Calculated properties

The Al_Si–Va_O pair in sinoite (Si2N2O) (lowest-energy configuration for each charge state) was studied in HSE06 (remark: not checked against measurements), where its transition level above valence band (+1/-1) equals 2.12 eV, its pressure coefficient of the transition level's height above the valence band (+1/-1) equals -23 meV/GPa and its pressure coefficient of the transition level's depth below the conduction band (+1/-1) equals 81 meV/GPa. Within r²SCAN, the Ca_Hf–W_Hf pair in baddeleyite-type HfO2 (lowest-energy configuration for each charge state) (remark: not checked against measurements) is found to have a transition level above valence band (-1/-2) of 3.30 eV, a pressure coefficient of the transition level's height above the valence band (-1/-2) of 26 meV/GPa and a pressure coefficient of the transition level's depth below the conduction band (-1/-2) of -20 meV/GPa. Within DD-RSH-CAM, Cd_Mg in MgZnO2 (Pmc21) (atomically ordered alloy) (remark: the host's gap may be too wide) is found to have a transition level above valence band (+1/0) of 1.23 eV and a transition level below conduction band (+1/0) of 4.50 eV. C_B in h-BN (spin state with total moment 0 μB for defect charge +1 and 1 μB for defect charge 0) was studied in HISS (remark: this method missed its lab check), where its transition level above valence band (+1/0) equals 4.04 eV and its transition level below conduction band (+1/0) equals 2.22 eV. Within HSE06, Si on Hf's site next to a vacancy of O in HfSiO4 (I41/amd) (in its lowest form at each charge) (remark: not checked against measurements) is found to have a transition level above valence band (0/-1) of 4.83 eV, a pressure coefficient of the transition level's height above the valence band (0/-1) of 50 meV/GPa and a pressure coefficient of the transition level's depth below the conduction band (0/-1) of -25 meV/GPa. Within r²SCAN+rVV10 with HSE06 band edges + a hydrogenic model with r²SCAN's band mass, Li_Bi in paraguanajuatite (Bi2Se3) (remark: spin-orbit coupling matters here, and is left out; this method missed its lab check) is found to have a transition level above valence band (0/-1) of 0.00 eV, a transition level below conduction band (0/-1) of 0.81 eV, a transition level above valence band (-1/-2) of 0.01 eV and a transition level below conduction band (-1/-2) of 0.80 eV. Within r²SCAN with HSE06 band edges, Rh_Sr in cubic SrTiO3 (remark: less sure for a partly filled d or f shell; a charge may not be stable; the host's gap is unsure) is found to have a transition level above valence band (+1/0) of 2.41 eV, a transition level below conduction band (+1/0) of 0.92 eV, a transition level above valence band (0/-1) of 2.47 eV and a transition level below conduction band (0/-1) of 0.86 eV. Within DD-RSH-CAM, Nb_Ga in Ga3AlP4 (P-43m) (atomically ordered alloy) (remark: less sure for a partly filled d or f shell) is found to have a transition level above valence band (+1/0) of 0.74 eV and a transition level below conduction band (+1/0) of 1.64 eV. Within r²SCAN, an extra Ge atom in OSG (SiCOH) with a methyl group on every Si (averaged over cells with only the lowest-energy site of each counted) (remark: not checked against measurements; the glass is a bond-switching model) is found to have a transition level above valence band (+2/0) of 1.51 eV. Interstitial Ti in stibnite Sb2S3 (Pnma) was studied in r²SCAN+rVV10 with HSE06 band edges (remark: a lower state may be missing; less sure for a partly filled d or f shell), where its transition level above valence band (+4/+3) equals 0.99 eV and its transition level below conduction band (+4/+3) equals 0.84 eV. Ca on Al's site in InAlP2 (P-4m2) was studied in DD-RSH-CAM (remark: this method missed its lab check), where its transition level above valence band (0/-1) equals 0.25 eV and its transition level below conduction band (0/-1) equals 2.13 eV. Ru_Ga in GaAl3P4 (P-43m) (atomically ordered alloy) was studied in HSE06 (remark: less sure for a partly filled d or f shell; a charge may not be stable), where its transition level above valence band (-1/-2) equals 2.17 eV and its transition level below conduction band (-1/-2) equals 0.13 eV.